Calculated properties

Formula & Space group & Case & Method & Remark & Result \\
\hline
ZrSiO4 & I41/amd & P on Si's site next to a vacancy of Si, charge -3, atom: P with 4 O at 1.53 to 1.55 Å, part of the defect & PBEsol ΔSCF on r2SCAN geometries & such values missed their lab check, which had only other elements & core-level P 2p binding-energy shift (relative to P on Si's site at charge +1) -1.01 eV \\
InGaZnO4 & P2/m & N on O's site next to interstitial H, with its cations ordered, on the O site with 2 Ga + 2 Zn neighbours at a mean 2.03 Å, net spin 1 μB at charge +1 and 0 μB at charge 0, in a metastable form at charge 0 & r2SCAN & one charge is never the lowest (negative U); the pair isn't bound at some charges; from an extrapolated curve; such barriers missed their lab check, and real ones can be far lower & Marcus capture barrier (electron capture at charge +1) 0.02 eV; classical capture barrier from the configuration-coordinate curves (hole capture at charge 0) 0.02 eV; Marcus capture barrier (hole capture at charge 0) 0.03 eV \\
monoclinic zirconium dioxide & - & ($\mathrm{Cl_{O}}$–$\mathrm{Nb_{Zr}}$) defect complex, charge +1, spin 1/2, on the O site with 3 Zr at a mean 2.09 Å, about C1 symmetry, nucleus: O with 1 Nb at 2.03 Å and 3 Zr at 2.16 to 2.29 Å, 2.03 Å from the atom with the most spin & r2SCAN on HSE06 geometries & in a test radical the isotropic part was over 25% off the all-electron value & isotropic ¹⁷O hyperfine coupling a -6.07 MHz; axial ¹⁷O hyperfine coupling b (A∥ = a + 2b) -7.98 MHz \\
gaseous Se(tBu)2⁺ & - & doublet, cation of: bis(tert-butyl)selenium & ωB97X-D3(BJ) & - & Hirshfeld charge on the Se atom 0.46 e; Hirshfeld charge on each tert-butyl ligand 0.27 e; Hirshfeld spin population on the Se atom 0.85; Hirshfeld spin population on each tert-butyl ligand 0.08 \\
short-circuited NiSi$_{2}$(111)/wz-Al$_{0.86}$B$_{0.14}$N(0001)/NiSi$_{2}$(111) heterostructure with each electrode terminated by its Si plane & - & 8 cation planes, ordered alloy with zigzag chains of the minority cation, fluorite-type NiSi$_{2}$ strained to the film, abrupt single-domain model & r2SCAN+rVV10 & not checked against measurements & lower principal strain of the electrode to fit the film (positive if tensile) 5.4 %; higher principal strain of the electrode to fit the film (positive if tensile) 5.8 % \\
tantalum carbide & Fm-3m & bound S–vacancy pair, with the vacancy on the C site,, S neighbouring 6 Ta and 12 C, vacancy creation included, S from H$_{2}$S precursor giving off H$_{2}$, C removed to its elemental phase & r2SCAN & not checked against measurements & solution energy (without zero-point energy) 1.85 eV; solution energy (with zero-point energy) 1.78 eV \\
Mo(C$_{6}$H$_{6}$)$_{2}$ on Ru(0001) with one hcp-hollow O per four surface Ru atoms in a (2×2) arrangement & - & molecular adsorption, coverage 0.99 nm⁻² & rev-vdW-DF2 & not checked against measurements; partly dissociated, with a bond stretched by over 18%; at best metastable, as a reacted form is lower in r2SCAN+rVV10; a bond of the surface opens & adsorption energy (negative if bound) -1.69 eV \\
amorphous In-Zn oxide (In:Zn = 2:1) & - & O atom (bonded to 2 In and 2 Zn; 3.97 Å from the defect) at interstitial H (charge -1; as H on metal; nearest metals Zn at 2.0 Å, In at 2.0 Å, Zn at 2.0 Å, Zn at 2.3 Å and Zn at 3.1 Å) & HSE06 on r2SCAN geometries & such values missed their lab check; a learned potential made the glass; it may ionize in a larger cell; usually not the lowest form at this charge & quadrupole coupling C_Q of ¹⁷O 2.81 MHz \\
single interstitial W atom in a-LaAlO$_{3}$ & - & charge +5, Fermi level at the gap centre, ⟨lowest-energy site⟩ averaged over the simulation cells & r2SCAN & not checked against measurements; a learned potential made the glass & solution energy (against bulk W) 1.82 eV; solution energy (against a free W atom) -6.10 eV \\
aqueous Hf-O scission with F⁻ as the etching species (Hf(OH)$_{3}$-OHf(OH)$_{3}$ cluster for HfO$_{2}$) & - & 3 additional explicit waters, etchant concentration 1 mol/L, via initial coordination of the entering group to the metal & PBE0-D3(BJ)/SMD//B3LYP-D4 & this method missed its lab check; the change with temperature is unreliable; the metal has fewer neighbors than in many solids, so may react far more easily than its film; the metal may hold too few waters; ωB97M-V's barriers on metals are below measured ones; forms with a further bridge, which can be much lower, were left out & log10 of the Eyring rate per bond in s⁻¹ (80 °C, 1 mol/L of etchant) 4.9 \\
hafnia & Pca2$_{1}$ & ($\mathrm{Y_{Hf}}$–$\mathrm{H_{i}}$) defect complex, charge +1, spin 1/2, about C1 symmetry, nucleus: Hf with 7 O at 2.03 to 2.31 Å, 4.53 Å from the atom with the most spin & r2SCAN on HSE06 geometries & the electron may be partly the host's own & net spin on the atom (in its Voronoi cell) 0.001 electrons \\
Gd:HfO$_{2}$ in the antipolar Pbca phase, 6.25 cation% Gd, with compensating V_O on 1.56% of O sites & - & epitaxial constraint: polar phase (111), biaxial strain +2%, orientation of lowest energy for this phase, 1 SQS, Hf$_{30}$Gd$_{2}$O$_{63}$ & LDA & not checked against measurements & shortest edge of the pseudocubic cell 5.050 Å; middle edge of the pseudocubic cell 5.064 Å; longest edge of the pseudocubic cell 5.219 Å \\
vacancy-compensated Sc-doped Pca2₁ Hf$_{0.75}$Zr$_{0.25}$O$_{2}$, Sc on 12.5% of cation sites and vacancies on 3.12% of O sites & - & σ = 0, Hf$_{21}$Zr$_{7}$Sc$_{4}$O$_{62}$ SQS (one configuration), monodomain, direction 1 = longest axis, direction 3 = +P defined from the fluorite structure & HSE06 & not checked against measurements & elastic constant C11 329 GPa; elastic constant C22 401 GPa; elastic constant C33 412 GPa; elastic constant C23 129 GPa; elastic constant C13 97 GPa; elastic constant C12 127 GPa \\
reaction Zr(CH3)2Cp2* → Zr(CH2)(CH3)Cp2* + H* on Si-terminated ZrSi2(021) (axes c < a < b) & - & - & rev-vdW-DF2 & this method missed its lab check & activation barrier from the adsorbed reactant 0.59 eV; energy of the transition state relative to the gas-phase reactant -0.64 eV \\
cleavage of the Si–O bond by H$_{3}$PO$_{4}$ in water for the SiF$_{3}$-OSiH$_{3}$ cluster model of SiO$_{2}$ & - & with 6 extra explicit water molecules and 1 M etchant, via an associative route & ωB97M-V/SMD//B3LYP-D4 & this method missed its lab check & gas-phase electronic part of the Gibbs energy barrier at 25 °C 40.2 kJ/mol; continuum solvation part of the Gibbs energy barrier at 25 °C -3.8 kJ/mol; zero-point part of the Gibbs energy barrier at 25 °C 3.3 kJ/mol; thermal enthalpy part of the Gibbs energy barrier at 25 °C -3.2 kJ/mol; entropic (-TΔS) part of the Gibbs energy barrier at 25 °C 6.0 kJ/mol \\
protolytic elimination of HF from SiF$_{3}$OCH$_{3}$ + CH$_{3}$OH to form SiF$_{2}$(OCH$_{3}$)$_{2}$ in the gas phase & - & - & transition-state theory with Eckart tunneling on CCSD(T)//ωB97X-D3(BJ) & the same calculation in ωB97M-V missed its lab check on rates & log10 of the rate constant in cm³ molecule⁻¹ s⁻¹ (100 °C, high-pressure limit) -27.6; log10 of the rate constant in cm³ molecule⁻¹ s⁻¹ (200 °C, high-pressure limit) -24.9; log10 of the rate constant in cm³ molecule⁻¹ s⁻¹ (300 °C, high-pressure limit) -23.1; log10 of the rate constant in cm³ molecule⁻¹ s⁻¹ (400 °C, high-pressure limit) -21.8 \\
amorphous In-Ga-O with In:Ga = 3:1 & - & O atom (bonded to 2 In and 1 Ga; to 2 In and 2 Ga without the defect; 2.43 Å from the defect) at interstitial H (charge -1; as H on metal; nearest metals In at 1.7 Å, In at 2.1 Å, In at 2.9 Å, Ga at 3.0 Å and In at 3.6 Å) & r2SCAN & such values missed their lab check; a learned potential made the glass; usually not the lowest form at this charge; includes a lasting rearrangement of the glass & quadrupole coupling C_Q of ¹⁷O 4.35 MHz; field-gradient asymmetry η 0.57 \\
amorphous mixed oxide of indium, gallium and zinc in the atomic proportions 2:1:3 & - & Zn atom (neighbours O at 1.92, 2.09 and 2.13 Å; H at 1.54 Å; nearest metal Zn at 3.04 Å; 1.54 Å from the defect) at an O vacancy with one H 3.6 Å away (charge -1; as H on metal; the missing O was bonded to 1 In, 2 Ga and 1 Zn; the metals nearest to the vacant site are Ga at 1.3 Å, In at 1.7 Å, Zn at 2.7 Å, Ga at 3.1 Å and Zn at 3.3 Å) & r2SCAN & not checked against measurements; a learned potential made the glass; metals trap two of the electrons, and in HSE06 such forms are almost never as stable as charge +1; without the cell's charged background, about 0.2 eV higher per unit of positive charge; with the core hole its sign may differ & initial-state Zn 1s binding-energy shift (relative to its element's mean in the defect-free film) 0.29 eV; initial-state Zn 1s binding-energy shift (relative to the same atom without the defect) 0.36 eV \\
non-crystalline Al$_{3}$O$_{3}$N & - & reaction Al-N + H2 → Al-H + H-N of one molecule with one Al-N bond, at one 2.04 Å bond picked for a low transition state, with the attacked Al bonded to 1 O and 3 N, and the leaving N to 4 Al at angles of 107°, 110° and 112° to the bond, in the product & r2SCAN+rVV10 & a learned potential made the glass & distance from the attacked Al to the leaving N 3.36 Å; distance from the attacked Al to the molecule's attacking H 1.60 Å; distance from the molecule's attacking H to the transferred H 3.26 Å; distance from the leaving N to the transferred H 1.02 Å \\
amorphous Ga$_{2}$O$_{3}$ (a-Ga$_{2}$O$_{3}$) & - & H atom (of a hydroxyl; nearest O at 0.967 and 2.06 Å; its O has Ga at 1.87 Å (which has 4 O), Ga at 1.98 Å (5 O)) at interstitial H (charge +1; as a hydroxyl; nearest metals Ga at 2.4 Å, Ga at 2.4 Å, Ga at 2.8 Å, Ga at 3.0 Å and Ga at 3.3 Å) & LAK on r2SCAN geometries & such values missed their lab check, which had only other elements; a learned potential made the glass & quadrupole coupling C_Q of ²H 0.290 MHz; field-gradient asymmetry η 0.08 \\
reaction Mo(acac)3* + O* → Mo(acac)2* + CH3C(O)2CHC(CH3)O* on Mo(110) precovered with 6.8 O per nm² & - & 1.75 nm² cell, acac: acetylacetonate & r2SCAN+rVV10//rev-vdW-DF2 & the same calculation in rev-vdW-DF2 missed its lab check on clean surfaces' barriers; a lower path, on which other bonds change too, may exist; the clean surface's cell may differ in width; the clean surface's value is doubtful & energy of the transition state less that on the clean surface, both relative to the gas 1.94 eV \\
diamond-cubic Ge & Fd-3m & Cu on Ge's site, at the measured lattice, charge 0, spin 1/2, about Cs symmetry, nucleus: Cu with 4 Ge at 2.30 to 2.38 Å, part of the defect and with the most spin & DD-PBE0 on HSE06 geometries & probably depends on the cell's size; sensitive to the k-mesh & net spin on the atom (in its Voronoi cell) 0.113 electrons \\
In$_{2}$S$_{3}$/In$_{2}$S$_{3}$ bilayer with α-In$_{2}$Se$_{3}$-type layers, octahedral sides outward and stacking sequence AcBbA BcCaB & - & in-plane lattice strained -2% along both axes, site letters run upward, cations lowercase and anions uppercase & HSE06 on r2SCAN+rVV10 geometries & not checked against measurements; a layer's own planes slip at some shifts, so it may keep its form only by symmetry & valence band maximum relative to the vacuum above (at 0.12 of the way from Γ to M) -7.622 eV; share of the valence band maximum on layer 1 from the bottom 100 %; share of the valence band maximum on layer 2 from the bottom 0.00 %; conduction band minimum relative to the vacuum above (at Γ) -5.734 eV; share of the conduction band minimum on layer 1 from the bottom 48 %; share of the conduction band minimum on layer 2 from the bottom 52 % \\
zinc-blende gallium arsenide & - & point defect $\mathrm{Ti_{Ga}}$, charge -1, spin 1, about Td symmetry, nucleus: As with 4 Ga at 2.44 to 2.45 Å, 6.21 Å from the atom with the most spin, mean of 12 alike & HSE06 & the isotropic part lacks core polarization; in a test radical the isotropic part was over 25% off the all-electron value & isotropic ⁷⁵As hyperfine coupling a 1.89 MHz; axial ⁷⁵As hyperfine coupling b (A∥ = a + 2b) 0.21 MHz \\